Simulation summary

LDA gives Ru$_{2}$Rh (space group Cmcm, No. 63) a R(58.4 nm) from TDDFT of 31.6 %, a R(30.4 nm) from TDDFT of 0.99 %, an absorption length at 58.4 nm (TDDFT) of 3.8 nm and an absorption length at 30.4 nm (TDDFT) of 17.2 nm.

LDA predicts that RbSi$_{2}$P$_{3}$ (space group P$\bar{4}$m2, No. 115) has a R(58.4 nm) from TDDFT of 7.1 %, a R(30.4 nm) from TDDFT of 0.33 %, an absorption length at 58.4 nm (TDDFT) of 20.1 nm, an absorption length at 30.4 nm (TDDFT) of 89.3 nm and an absorption length ratio L$_{abs}$(30.4 nm)/L$_{abs}$(58.4 nm) of 4.4.

r²SCAN predicts that C9H (space group C2/m) has a R(58.4 nm) from TDDFT of 23.7 %, a R(30.4 nm) from TDDFT of 1.73 %, an absorption length at 58.4 nm (TDDFT) of 6.3 nm and an absorption length at 30.4 nm (TDDFT) of 25.6 nm.

r²SCAN gives C$_{3}$H (space group P6$_{3}$/mcm, No. 193) a R(58.4 nm) from TDDFT of 29.6 %, a R(30.4 nm) from TDDFT of 2.86 %, an absorption length at 58.4 nm (TDDFT) of 5.3 nm and an absorption length at 30.4 nm (TDDFT) of 22.7 nm.

LDA gives Pt$_{4}$B (space group Pmma, No. 51) a R(58.4 nm) from TDDFT of 22.6 %, a R(30.4 nm) from TDDFT of 2.89 %, an absorption length at 58.4 nm (TDDFT) of 4.7 nm and an absorption length at 30.4 nm (TDDFT) of 10.3 nm.

r²SCAN gives B19 MoRh a R(58.4 nm) from TDDFT of 32.1 %, a R(30.4 nm) from TDDFT of 3.33 %, an absorption length at 58.4 nm (TDDFT) of 4.4 nm and an absorption length at 30.4 nm (TDDFT) of 6.5 nm.

LDA gives Pd$_{5}$HgIn$_{4}$ (space group R$\bar{3}$m, No. 166) a R(58.4 nm) from TDDFT of 5.7 %, a R(30.4 nm) from TDDFT of 1.48 %, an absorption length at 58.4 nm (TDDFT) of 9.9 nm and an absorption length at 30.4 nm (TDDFT) of 10.6 nm.

LDA predicts that LiRaCl$_{3}$ (space group P4/mbm, No. 127) has a R(58.4 nm) from TDDFT of 17.3 %, a R(30.4 nm) from TDDFT of 0.35 %, an absorption length at 58.4 nm (TDDFT) of 8.3 nm, an absorption length at 30.4 nm (TDDFT) of 178.4 nm and an absorption length ratio L$_{abs}$(30.4 nm)/L$_{abs}$(58.4 nm) of 21.6.